DFT results

## dissociation of SiHCl<sub>2</sub>* into SiCl<sub>2</sub>* and H* on the Si-terminated TiSi(210) surface (lattice parameters b < c < a)
harmonic transition-state theory on r2SCAN+rVV10//rev-vdW-DF2 results
remark: the same calculation in rev-vdW-DF2 missed its lab check on barriers
log10 of the forward rate constant in s⁻¹ (200 °C): 8.9
log10 of the forward rate constant in s⁻¹ (300 °C): 9.7
log10 of the forward rate constant in s⁻¹ (400 °C): 10.3
log10 of the backward rate constant in s⁻¹ (300 °C, per site at unit coverages): 11.1